Simulation summary

Compound  Space group  System  Functional  Remark  Result
Si dangling bond backed by two C and one N near the nitrided SiO2/4H-SiC(11-20) interface  -  0.6 Å into the 4H-SiC from interface 1, total charge 0, reaction: Si• + HCl → Si-Cl + H  r²SCAN+rVV10  one path at one site in one model; the products have a lower arrangement; not checked against measurements  reverse barrier 0.45 eV
Cl in place of one N atom 0.8 Å below the N-terminated ε-TaN(10-11) surface  -  Cl relaxes off the site  RPBE on rescaled rev-vdW-DF2 geometries  the same calculation in rev-vdW-DF2 missed its lab check on pure metals; metastable, as the impurity lies lower away from the site  substitution energy (Cl taken from gaseous HCl minus ½ H2, N returned to gaseous NH3 minus 3/2 H2) -0.18 eV; segregation energy (from the like site 4.8 Å deep, negative if this site is favored) -5.94 eV
tetragonal (P42/nmc) ZrO2 with Al on 6.25% of the cation sites and F on 3.12% of the anion sites  -  stress-free, one quasi-random Zr30Al2O62F2 cell  GGA-PBEsol  the same calculation in r2SCAN+rVV10 missed its lab check  mean static permittivity (at fixed strain) 41.8; lowest principal static permittivity (at fixed strain) 20.5; middle principal static permittivity (at fixed strain) 51.1; highest principal static permittivity (at fixed strain) 53.7
gaseous SbO2Br  -  name: bromodioxoantimony  ωB97X-D3(BJ)  -  Sb-O distance (center to ligand) 1.785 Å; Sb-Br distance 2.428 Å; Br-Sb-O angle 112 degrees; O-Sb-O angle 136 degrees
amorphous In-Zn-O with In:Zn = 1:1  -  O atom (bonded to 2 In and 2 Zn; 3.02 Å from the defect) at an O vacancy holding one H (charge +1; as H on metal; the missing O was bonded to 1 In and 3 Zn; nearest metals Zn at 1.9 Å, In at 1.9 Å, Zn at 2.1 Å, Zn at 2.6 Å and Zn at 3.3 Å)  r²SCAN  not checked against measurements; a learned potential made the glass; without the cell's charged background, about 0.2 eV higher per unit of positive charge; with the core hole its sign may differ  initial-state O 1s binding-energy shift (relative to its element's mean in the defect-free film) 0.46 eV; initial-state O 1s binding-energy shift (relative to the same atom without the defect) -0.03 eV
a-InGaZnO4 (cooling rate 270 K/ps)  -  Zn atom (bonded to 4 O at 1.87 to 2.10 Å), defect-free, quenched sample 3  r²SCAN  such values missed their lab check; a learned potential made the glass  quadrupole coupling C_Q of ⁶⁷Zn 22.6 MHz; field-gradient asymmetry η 0.38
3C-SiC  #216  O(C)-v(C), 3C polytype, charge +1, spin 1/2, about Cs symmetry, nucleus: Si with 4 C at 1.88 to 1.91 Å, 3.06 Å from the atom with the most spin, mean of 2 alike  r²SCAN on HSE06 geometries  the isotropic part lacks core polarization  isotropic ²⁹Si hyperfine coupling a -8.29 MHz; axial ²⁹Si hyperfine coupling b (A∥ = a + 2b) -1.25 MHz
an isolated pair of neutral V and Ag atoms  -  lowest electronic state found, relative to the separate atoms  scalar-relativistic PBE0  not checked against measurements  interaction energy (0.6 Å apart) 1005.0 eV; interaction energy (0.7 Å apart) 559.3 eV; interaction energy (0.8 Å apart) 325.9 eV; interaction energy (0.9 Å apart) 198.7 eV; interaction energy (1 Å apart) 125.0 eV; interaction energy (1.1 Å apart) 80.01 eV
beta-Ga2O3  C2/m  Na on Ga's site, in its lowest form at each charge  HSE  the supercell may bias an open shell's anisotropy; not checked against measurements  lowest principal value of the elastic dipole (positive if it expands the crystal) (charge -1, Fermi level at the valence band top) 8.3 eV; middle principal value of the elastic dipole (positive if it expands the crystal) (charge -1, Fermi level at the valence band top) 11.5 eV; highest principal value of the elastic dipole (positive if it expands the crystal) (charge -1, Fermi level at the valence band top) 12.5 eV
Si(001)-(2×1):H surface  -  band of the symmetric B-H stretch of BH2 bonded to Ge and Si (one mode per cell) at the reacting site after the step BH3(g) + H* → BH2* + H2(g) (at a surface Ge atom next to Si), 2.4 nm² cell  r²SCAN+rVV10  the product may have lower forms  mean length of the stretching bonds 1.196 Å; Cartesian force constant between the bond's two atoms (along the bond) 21.7 eV/Å²
hydrogen interstitial (H_i) in amorphous In-Ga oxide with In:Ga = 1:1  -  charge -1, with H bonded to In at 1.81 Å, In at 2.23 Å, and 2.47 Å from the nearest O  r²SCAN  a learned potential made the glass; this method's wavenumbers just missed their lab check  highest harmonic wavenumber of H 1420 cm-1; Bader charge of H -0.44 e
thermally driven ALD of RhAl by alternating exposure of the mixed aluminum/rhodium-terminated RhAl(110) surface to Rh(CH2CHCH2)(CO)2 and then Al(CH3CH(CH2)CH3)3  -  doses: 10 Pa for 2 s then 100 Pa for 10 s, with 5 s purges  a mean-field microkinetic model on r²SCAN+rVV10//rev-vdW-DF2 (worse than guessing on published processes)  this model missed its lab check; the model has no sink for the precursor's carbon, so any that stays limits growth; unlimited, CVD-like growth from an endless supply of gas, off the film's composition, with solid C favoured  net Al growth per cycle (300 °C) 18 atoms/nm²; net Rh growth per cycle (300 °C) 62 atoms/nm²; net Al growth per cycle (400 °C) 1100 atoms/nm²; net Rh growth per cycle (400 °C) 3300 atoms/nm²